Calculated properties

[DFT (r2SCAN)] Sc2S3-type lutetium sesquiselenide: formation energy = -2.10 eV atom⁻¹
[DFT (r2SCAN)] Cu2O [Pn-3m]: formation energy = -0.49 eV atom⁻¹ [measured: formation enthalpy = -171 kJ/mol (298 K)]
[hybrid DFT (HSE06)] trigonal SrGeTeO6 [P312]: formation energy = -1.84 eV atom⁻¹
[r2SCAN+U] triclinic LaBi4Fe5O15 [P1]: formation energy = -1.79 eV atom⁻¹
[DFT (r2SCAN)] NiCr2Te4 [Fd-3m]: formation energy = -0.35 eV atom⁻¹
[vdW-DF3-opt2] 1T-titanium(IV) selenide: formation energy = -1.15 eV atom⁻¹
[DFT (r2SCAN)] Ac6OsO12 [R-3]: formation energy = -3.13 eV atom⁻¹
[DFT (r2SCAN)] hexagonal NiSn [P6/mmm]: formation energy = -0.17 eV atom⁻¹ [measured: NiSn (phase not stated): formation enthalpy = -62.7 kJ/mol (298 K)]
[DFT (r2SCAN)] orthorhombic V3GeN [Cmcm]: formation energy = -0.80 eV atom⁻¹
[DFT (r2SCAN)] tetragonal La2Ni5C3 [P4/mbm]: formation energy = -0.32 eV atom⁻¹
[DFT (r2SCAN)] ScP5O14 [Pnma]: formation energy = -2.46 eV atom⁻¹
[r2SCANh] hexagonal Ga2BAs3O12 [P63/m]: formation energy = -1.71 eV atom⁻¹